First-principles data

Within DFT-PBEsol, ordered Cd0.375Zn0.625S0.75Te0.25 (P3m1, No. 156) (remark: doubtful: the gap is so narrow that the bands may be inverted) is found to have an effective mass of electrons of 0.10 m_0.